Calculated properties

At the r2SCAN level, the (011) surface of FeRuAl4 (space group F222) shows a surface energy of 1.9 J/m². According to r2SCAN, the (310) surface of Pa3P4 (space group I-43d) has a surface energy of 1.5 J/m². At the r2SCAN level, the (110) surface of Li2SrBr4 (space group P4122) shows a surface energy of 0.2 J/m². At the r2SCAN+rVV10 level, the (130) facet of CsRbC2O4 (space group #14) shows a surface energy of 0.3 J/m². At the r2SCAN+rVV10 level, the (101) surface of SiTe4O4F20 (space group I-4) shows a surface energy of 0.1 J/m². According to r2SCAN+U, the (011) facet of La2NiHfO6 (space group #14) has a surface energy of 1.3 J/m². According to r2SCAN, the (01-12) facet of CrZr6Br12 (space group #148) (spin-unpolarized) has a surface energy of 0.1 J/m². At the r2SCAN+U+rVV10 level, the (111) facet of TiWO5 (space group #85) shows a surface energy of 0.8 J/m². At the r2SCAN level, the (11-1) surface of Ca3WO6 (space group P21/c) shows a surface energy of 1.2 J/m². At the r2SCAN level, the (201) facet of NiCu11Ge4 (space group #11) (spin-unpolarized) shows a surface energy of 1.1 J/m². At the r2SCAN level, the (100) surface of SbO2F (space group C2/c) (another cut) (remark: may be polar) shows a surface energy of 1.2 J/m². At the r2SCAN level, the (131) surface of CsCdAl2As3 (space group Ama2) shows a surface energy of 0.5 J/m².